GGA-PBEsol predicts that AgCoTa (No. 63) (+1.6% [010] uniaxial strain) has a volume of 15.0 Å³/atom.

HSE06 hybrid DFT predicts that Nb₃WS₇Te (No. 6) (+2.4% biaxial strain parallel to (001)) has a N(E) within ~0.4 eV of EF of 0.367 states/eV per atom.